Calculated properties

| Crystal | Space group | Theory | Formation enthalpy [eV/atom] |
|---|---|---|---|
| C22H18Cl4O4 | C2/m | r²SCAN+rVV10 | -0.21 |
| Ag3Cl8Pu | C2/m | r²SCAN+rVV10 | -1.24 |
| AlCo2V | Fm-3m | DFT-r2SCAN | -0.44 |
| NaPbIn2Br5 | Cmc21 | r²SCAN+rVV10 | -1.03 |
| C13H8Cl4N2 | P-1 | r²SCAN+rVV10 | -0.06 |
| CuPdSr6 | R-3 | DFT-r2SCAN | -0.17 |
| Ir2ScZr | P4/mmm | DFT-r2SCAN | -1.00 |
| Sr2CdIrO6 | P21/c | DFT-r2SCAN | -1.93 |
| FeIrNbPt | I-4m2 | DFT-r2SCAN | -0.54 |
| Pt12ZnSn3 | P4/mmm | DFT-r2SCAN | -0.39 |
| Nb2WPd | Cmmm | DFT-r2SCAN | -0.17 |
| Ba4O12Re2Y | R-3m | DFT-r2SCAN | -2.79 |
| CrAu2 | C2/m | DFT-r2SCAN | -0.10 |
| BiCsKNa | P-3m1 | r²SCAN+rVV10 | -0.53 |
| BaCuF7Zn | P21/c | DFT-r2SCAN | -2.76 |
| ordered Hf0.75Zr2.25O | R32 | DFT-r2SCAN | -1.50 |